Calculated properties

According to ωB97M-V//ωB97X-D3(BJ), ion-pair production in the gas phase (e + GaH2F → GaH2⁺ + F⁻ + e) (remark: not checked against measurements) has a thermochemical threshold energy at 0 K of 9.27 eV. According to ωB97M-V//ωB97X-D3(BJ), the CBrI + Cl⁻ channel of DEA to gaseous CClBrI (remark: not checked against measurements) has a thermochemical threshold energy at 0 K of -0.50 eV.